Crystal  Space group  System  Theory  Remark  γ_surf [J/m2]  experiment
La2NiCuO6  R-3  (11-20) surface, 8.2 Å film  r²SCAN  -  1.2  -
NaO (sodium peroxide)  Cmce  (110) surface plane, 10.7 Å thin film  GGA-PBEsol  -  0.6  -
Sc3Mn2PdGe3  Amm2  (010) surface plane, 16.9 Å thin film  GGA-PBEsol  not the ground state  2.1  -
In4SbSe3  I4/mmm  (100) surface plane, 5.9 Å thin film  HSE  doubtful: it includes the strain energy of another functional's geometry  0.2  -
ZrO2 (zirconia)  C2/m  (001) surface plane, 13.0 Å thin film  GGA-PBEsol  -  1.3  ZrO2 (monoclinic, P21/c): mean surface energy 3.4 J/m² (surface enthalpy, anhydrous surface, averaged over facets, calorimetry on nanoparticles)
Heusler ScCu2Ga  Fm-3m  (110) surface plane, 4.3 Å thin film  PET-OMAD-S (machine-learned potential)  -  1.4  -
Cu4Al  P-3m1  (0001) surface plane, 20.3 Å thin film  r²SCAN  -  1.6  -
HfTi2MoN4  P-3m1  (11-20) surface plane, 7.3 Å thin film  PET-OMAD-S (machine-learned potential)  -  2.3  -
PdNiCu2  R-3m  (11-20) surface plane, 3.9 Å thin film  HSE  doubtful: it includes the strain energy of another functional's geometry  1.5  -
CdAl4As4Se  R3m  (11-20) surface plane, 4.0 Å thin film  r²SCAN  -  0.6  -
PdAsO4  I4_1md  (110) surface plane, 6.9 Å thin film  HSE  doubtful: it includes the strain energy of another functional's geometry  0.1  -
PbSn4S5  I4  (100) surface, 9.1 Å film  MACE-MPA-0 (machine-learned potential)  -  0.1  -
Sc3Ru2Al  P4/mmm  (101) surface plane, 9.2 Å thin film  GGA-PBEsol  -  2.2  -
rock-salt cerium monoxide  -  (110) surface plane, 12.2 Å thin film  WC  doubtful: it includes the strain energy of another functional's geometry  1.8  -
YCuP  P-6m2  (11-20) surface, 11.7 Å film  HISS  doubtful: it includes the strain energy of another functional's geometry  1.6  -
Pb4CdTe5  C2/m  (100) surface plane, 7.7 Å thin film  MACE-MPA-0 (machine-learned potential)  -  0.3  -
Ba6CaMg  I4/mmm  (100) surface, 15.9 Å film  HSE12s  doubtful: it includes the strain energy of another functional's geometry  0.3  -
CoPtCu2  P4mm  (110) surface plane, 5.6 Å thin film  HISS  doubtful: it includes the strain energy of another functional's geometry  1.6  -
Pd2Te3  R-3  (10-10) surface plane, 8.1 Å thin film  HSE  doubtful: it includes the strain energy of another functional's geometry  0.4  -
CaFeIrP2  I-4m2  (100) surface plane, 7.8 Å thin film  HSE  doubtful: it includes the strain energy of another functional's geometry  1.6  -
CuZnOS  P3m1  (11-20) surface, 5.0 Å film  MACE-MPA-0 (machine-learned potential)  -  0.5  -
RhCo2Ni2Al5  P4/mmm  (101) surface plane, 5.6 Å thin film  HSE  doubtful: it includes the strain energy of another functional's geometry  2.3  -
MgTi2Ir2  P4/mbm  (100) surface plane, 11.1 Å thin film  HSE  doubtful: it includes the strain energy of another functional's geometry  2.3  -
Ti2Co  I4/mcm  (100) surface plane, 8.7 Å thin film  MEAM (force field)  -  2.4  -